Calculated properties

Compound & Symmetry & Case & Theory & Result \\
\hline
Cu$_{3}$HfRhTi & P4mm & - & DFT-PBEsol & near-Fermi-level density of states (DOS, window half-width ≈ 0.2 eV) 0.603 states/eV per atom; spin polarization near E$_{F}$ 7.94 %; largest local magnetic moment (spin contribution) 0.081 μ_B \\
F$_{12}$MnSnTl$_{4}$ & R$\bar{3}$m & external pressure of 2 GPa & DFT-PBEsol & a 5.886 Å; unit cell dimension c 28.77 Å; ρ 7.037 g/cm^3; mean nearest-neighbour (NN) spacing 2.122 Å; shortest F–X distance (X in the first shell) 1.819 Å; longest F–neighbour distance in the first coordination sphere 1.977 Å \\
CSn$_{13}$ & I$\bar{4}$m2 & external pressure of 4 GPa & DFT-PBEsol & near-Fermi-level density of states (DOS, window half-width ≈ 0.4 eV) 0.200 states/eV per atom \\
Li2CrCl4 & C2/m & - & DFT-r2SCAN & computed bandgap energy 1.0 eV \\
Fe$_{4}$MnPt$_{3}$ & Pmmm & - & DFT-PBEsol & v$_{L}$ (polycrystal) 4.524 km s⁻¹; S-wave velocity of the polycrystalline material 2.313 km s⁻¹; Debye temperature Θ$_{D}$ from the average sound velocity 326.9 K \\
hcp argon & - & external pressure of 4 GPa & rVV10 & m$_{h}$* (harmonic average over directions) 1.642 m0 \\
Au$_{2}$Ni & Cmmm & Amm2-type ordering & DFT-r2SCAN & R at 589 nm 62.72 %; refractive index at 589 nm 2.558; optical constant k at λ = 589 nm 3.846; refractive index at 193 nm 1.432; optical constant k at λ = 193 nm 1.603 \\
TiAu2Ag6 & P-1 & on the lattice of MnAu2Ag6 & DFT-HSE06 & computed bandgap energy 0.0 eV \\